First-principles data

r²SCAN+rVV10 predicts that a free-standing (100) film of 5 cation layers cut from tetragonal (P42/nmc) HfO2 (indexed on a 3.6 × 3.6 × 5.2 Å cell, bare) (remark: not checked against measurements) has a tensile (+) or compressive (−) surface stress along the cell's 5.16 Å axis of -0.15 N/m, a surface stress component perpendicular to the 5.16 Å axis (positive in tension) of 7.50 N/m and a magnitude of the shear component of the surface stress along the 5.16 Å axis of 0.02 N/m.

r²SCAN+rVV10 gives a slab model of the tetragonal ZrO2 (112) surface (P42/nmc, free-standing, 8 cation layers) (ε∥ = +1.5% (biaxial), both faces clean, (hkl) in the 3.6 × 3.6 × 5.2 Å setting) (remark: not checked against measurements; it may have no barrier to the lower form; only metastable) a tensile (+) or compressive (−) surface stress along the cell's 5.16 Å axis of -4.98 N/m, a surface stress component perpendicular to the 5.16 Å axis (positive in tension) of 3.09 N/m and a magnitude of the shear component of the surface stress along the 5.16 Å axis of 0.02 N/m.